According to a learned potential, on a structure that the potential relaxed and DFT didn't, B6Mg (No. 62) has a volume by a learned potential, on a structure that it relaxed and DFT didn't of 9.66 Å³ per atom, a formation energy by a learned potential, on a structure that it relaxed and DFT didn't of -0.053 eV per atom and an energy above rivals by a learned potential, on a structure that it relaxed and DFT didn't of 103 meV per atom.
At the a learned potential, on a structure that the potential relaxed and DFT didn't level, AsCuLa2Si (No. 194) shows a volume by a learned potential, on a structure that it relaxed and DFT didn't of 24.22 Å³ per atom, a formation energy by a learned potential, on a structure that it relaxed and DFT didn't of -1.076 eV per atom and an energy above rivals by a learned potential, on a structure that it relaxed and DFT didn't of 6 meV per atom.